YCoRuGe₂ (space group #119), As replacing Ge, As doping level: 10% by HSE06 => DOS near E_F (about ±0.4 eV) 0.294 states/eV per atom
ZrMoHfTaC₂N₂ (space group #12) by r2SCAN => DOS near E_F (about ±0.4 eV) 0.315 states/eV per atom
BaRh6Ge4 (space group P-6m2) by SOGGA => DOS near E_F (about ±0.4 eV) 0.438 states/eV per atom
V₃Sn (space group #123), neutral vanadium-on-Sn antisite, 32-atom host supercell by r2SCAN+SOC => DOS near E_F (about ±0.4 eV) 0.924 states/eV per atom
RhIn₅ (space group #51), Sn replacing In (site 1 of 4), site fraction 1/20 by HSE06 => DOS near E_F (about ±0.4 eV) 0.285 states/eV per atom
LaRhPdGa₂ (space group #119), Li replacing Pd, site fraction 1/5 by HSE06 => DOS near E_F (about ±0.4 eV) 0.502 states/eV per atom
CaCuF5 (space group P-1), Na substituting for Ca, 1 in 4 by r2SCAN (remark: not the ground state) => DOS near E_F (about ±0.4 eV) 0.145 states/eV per atom, electron spin polarization in an energy window around E_F 65.22 %, maximum site-projected spin moment 1.137 μ_B
TiNbCo₄Al₂ (space group #115), Ta replacing Ti, site fraction 1/4 by HSE12s => DOS near E_F (about ±0.4 eV) 0.600 states/eV per atom
Ba₂MgSbO₆ (space group #225), Mn replacing Sb, site fraction 1/4 by r2SCAN+SOC (remark: doubtful: the cells may be in different spin or electronic states, so their differences needn't come from the stated change) => DOS near E_F (about ±0.4 eV) 0.533 states/eV per atom
ZrMoSe₃Te (space group #156), Cl replacing Se (site 2 of 3), site fraction 1/12 by r2SCAN+rVV10 => DOS near E_F (about ±0.4 eV) 0.496 states/eV per atom
Mg₃RhIn₃ (space group #194), Ga replacing In, site fraction 1/12 by PBEsol => DOS near E_F (about ±0.4 eV) 0.378 states/eV per atom
Mo₃VS₃Se₅ (space group #156), Al replacing Mo (site 1 of 3), site fraction 1/9 by rVV10 => DOS near E_F (about ±0.4 eV) 0.408 states/eV per atom, electron spin polarization in an energy window around E_F -12.90 %, net spin magnetic moment per cell 2.081 μ_B, maximum site-projected spin moment 0.767 μ_B
Zr₃Ni₂PdAl₃ (space group #189) by LAK => DOS near E_F (about ±0.4 eV) 0.474 states/eV per atom
PtMn (space group P4/mmm), W substituting for Mn, 1 in 16 by HSE06 (remark: not the ground state) => DOS near E_F (about ±0.4 eV) 0.244 states/eV per atom, electron spin polarization in an energy window around E_F -15.31 %, net spin magnetic moment per cell 67.33 μ_B, maximum site-projected spin moment 4.361 μ_B
PdAu3Al4 (space group Cc) by BEEF-vdW => DOS near E_F (about ±0.4 eV) 0.227 states/eV per atom
Ta₃Pd (space group #223) by optB88-vdW => DOS near E_F (about ±0.4 eV) 1.012 states/eV per atom
BaAu₈Cu₄ (space group #12), neutral Au vacancy (14-fold site), 26-atom host supercell by r2SCAN+D4 => DOS near E_F (about ±0.4 eV) 0.248 states/eV per atom
TiAl7 (space group P2/m) by r2SCAN+SOC => DOS near E_F (about ±0.4 eV) 0.448 states/eV per atom
Ag₅Pb₂O₆ (space group #162), In replacing Pb, site fraction 1/4 by revTPSS => DOS near E_F (about ±0.4 eV) 0.072 states/eV per atom
CoAl₂ (space group #123) by HSE06 => DOS near E_F (about ±0.4 eV) 0.288 states/eV per atom
Cu4Zn3 (space group R-3), Ga substituting for Zn, 1 in 12 by PBEsol => DOS near E_F (about ±0.4 eV) 0.265 states/eV per atom
In₃NAsSb (space group #8) by HSE06 => DOS near E_F (about ±0.4 eV) 0.133 states/eV per atom
Ca₂Ni₄CuGe₃ (space group #115), neutral Ni vacancy (site 1 of 3), 30-atom host supercell by rMS-RPBEl => DOS near E_F (about ±0.4 eV) 0.593 states/eV per atom
Hf₆GeAs₂ (space group #157), neutral As vacancy, 27-atom host supercell by HSE06 => DOS near E_F (about ±0.4 eV) 0.397 states/eV per atom